First-principles data

At the HSE06+D3 level, alpha-SnO (space group P4/nmm) shows a theoretical density of 6.81 g/cm³ and an E_hull (compound itself excluded from the hull) of 59 meV/atom. When it is measured, the density is 6.446 g/cm³ (tetragonal).
According to DFT (r2SCAN), wurtzite gallium nitride (space group P63mc, #186) has a theoretical density of 6.11 g/cm³, an E_hull (compound itself excluded from the hull) of -646 meV/atom and an energy of cohesion of 4.47 eV per atom. In the lab, it shows a density of 6.087 g/cm³ and a cohesive energy of 4.64 eV per atom (wurtzite).